{"formula": "Y₃TaO₇ (yttrium tantalum oxide)", "sg": "Cmcm", "xc": "GGA-PBE", "remark": "doubtful: it includes the strain energy of another functional's geometry", "structural energy difference relative to the C2221 form [meV atom⁻¹]": 4.95}
{"formula": "beta-quartz GeO2", "sg": "P6222", "xc": "rVV10", "remark": "doubtful: it includes the strain energy of another functional's geometry", "structural energy difference relative to the C2221 form [meV atom⁻¹]": 43.83}
{"formula": "beta-quartz SiO₂", "xc": "GGA-PBEsol", "structural energy difference relative to the C2221 form [meV atom⁻¹]": 6.84}
{"formula": "H2O", "sg": "P42nm", "xc": "MACE-MPA-0+D3(BJ) (machine-learned potential)", "structural energy difference relative to the C2221 form [meV atom⁻¹]": 26.03}
{"formula": "SnO2", "sg": "P3221", "xc": "GGA-PBE", "structural energy difference relative to the C2221 form [meV atom⁻¹]": -41.50}
{"formula": "rhombohedral BaTiO3", "sg": "R3m", "xc": "GGA-PBEsol", "remark": "doubtful: it includes the strain energy of another functional's geometry", "structural energy difference relative to the C2221 form [meV atom⁻¹]": -7.74}